Calculated properties

Si diffusion along the Σ9 (221)[1-10] symmetric tilt grain boundary in fcc Al by r²SCAN (remark: this method missed its lab check) => diffusion barrier of the Si_AlV_Al pair along [1-10] 0.35 eV, diffusion barrier of the Si_AlV_Al pair along [11-4] 0.63 eV, migration activation energy E$_{m}$ of interstitial(cy) Si parallel to [1-10] 0.54 eV, migration activation energy E$_{m}$ of interstitial(cy) Si parallel to [11-4] 1.01 eV